Computed values

Q: What does GGA-PBEsol give for pyrochlore Y2Ge2O7 (Fd-3m)?
A: The computed least direct gap is 3.53 eV and the computed band gap with spin-orbit coupling is 3.34 eV.

Task: estimate the HSE result for Ca<sub>3</sub>Hf<sub>2</sub>O<sub>7</sub> (Cmc2<sub>1</sub>).
Answer: computed least direct gap 6.26 eV

Task: estimate the HSE result for LiAlSiTe<sub>2</sub>Se<sub>2</sub> (C2).
Answer: computed least direct gap 2.77 eV and computed band gap with spin-orbit coupling 2.59 eV

Task: estimate the HSE result for Ca<sub>2</sub>HfO<sub>4</sub> (Pbam).
Answer: computed least direct gap 5.48 eV

Task: estimate the HSE result for HgNa2GeO4 (No. 31).
Answer: computed least direct gap 2.97 eV

Task: estimate the HSE result for 1T-GeS<sub>2</sub>.
Answer: computed least direct gap 2.04 eV

When Al2O3 (sapphire, R-3c) is measured, the band gap is 8.86 eV (perpendicular orientation).
Q: What does r²SCAN give for Rh2O3(II)-type Al<sub>2</sub>O<sub>3</sub>?
A: The computed least direct gap is 6.56 eV.

Q: What does HSE give for Lu4HfGe3O14 (R-3m)?
A: The computed least direct gap is 5.54 eV and the computed band gap with spin-orbit coupling is 5.20 eV.

Q: What does HSE give for H<sub>2</sub>Si<sub>2</sub>C<sub>2</sub>O (P-3m1)?
A: The computed least direct gap is 5.57 eV.

Task: estimate the HSE result for Ba<sub>3</sub>VSe<sub>5</sub> (P-3c1).
Answer: computed least direct gap 0.59 eV

Task: estimate the HSE result for Cs<sub>3</sub>V<sub>13</sub>O<sub>28</sub>F<sub>12</sub> (I-43m).
Answer: computed least direct gap 3.83 eV

Q: What does HSE give for NaMgAlB<sub>26</sub>C<sub>6</sub>N<sub>20</sub> (P3)?
A: The computed least direct gap is 0.08 eV.